{"compound": "monoclinic hafnium oxide", "system": "osmium-on-hafnium substitution (Os_Hf), charge +2, spin 1, about C1 symmetry, nucleus: O with 1 Os at 2.01 Å and 3 Hf at 2.19 to 2.32 Å, 2.01 Å from the atom with the most spin", "method": "PBEsol on HSE06 geometries", "Fermi contact hyperfine coupling a_iso of ¹⁷O [MHz]": -2.07, "electron–nuclear dipolar coupling constant T for ¹⁷O (A∥ = A_iso + 2T) [MHz]": -4.09, "¹⁷O nuclear quadrupole coupling e²Qq/h [MHz]": -5.20, "net spin within the atom's Voronoi cell [electrons]": 0.080}